ZrCu2Zn in Fm-3m, isolated Rh solute atom by r²SCAN (remark: it replaces Cu; with a chemical potential of -0.11 eV for the replaced atom) => heat of solution from its element -0.71 eV
FeB-type TiSi in Pnma, isolated Mg solute atom by r²SCAN (remark: it replaces Ti; with a chemical potential of -1.54 eV for the replaced atom) => heat of solution from its element 0.88 eV
Y3Mg7Ru in P6_3/mmc, isolated Sn solute atom by r²SCAN (remark: it replaces Mg; with a chemical potential of -0.08 eV for the replaced atom) => heat of solution from its element -1.11 eV
ε-HfH2 in I4/mmm, dilute Mn solute by r²SCAN (remark: it replaces Hf; with a chemical potential of -0.38 eV for the replaced atom) => heat of solution from its element 1.08 eV
CaGaN in P4/nmm, isolated Sb solute atom by r²SCAN (remark: it replaces Ga; with a chemical potential of -0.5 eV for the replaced atom) => heat of solution from its element 0.03 eV
face-centered cubic Au, isolated Cr solute atom by r²SCAN (remark: it replaces Au) => heat of solution from its element -0.28 eV, heat of solution at saturation 0.12 eV, change of volume -1.9 Å³ per solute atom, solute moment 3.8 μB
Sr2Cr3As2O2 in I4/mmm, isolated Si solute atom by r²SCAN (remark: it replaces As; with a chemical potential of -1.06 eV for the replaced atom) => heat of solution from its element 0.37 eV
Mg2NiRh5B2 in P4/mbm, isolated Co solute atom by r²SCAN (remark: it replaces Ni; with a chemical potential of -0.33 eV for the replaced atom) => heat of solution from its element -0.61 eV
TiTaC2 in P4/mmm, dilute oxygen-on-carbon substitution by r²SCAN (remark: with a chemical potential of -0.82 eV for the replaced atom) => heat of solution from its element -4.34 eV
rock-salt TiN, isolated In solute atom by r²SCAN (remark: it replaces Ti; with a chemical potential of -2.86 eV for the replaced atom) => heat of solution from its element 3.08 eV
Nb in Im-3m, isolated P solute atom by r²SCAN (remark: it replaces Nb) => heat of solution from its element -1.30 eV, heat of solution at saturation 1.61 eV, change of volume -6.9 Å³ per solute atom, strongest binding with a neighbouring vacancy 0.66 eV
L12 TiAl3 in Pm-3m, isolated Cu solute atom by r²SCAN (remark: it replaces Al; with a chemical potential of -0.22 eV for the replaced atom) => heat of solution from its element -0.69 eV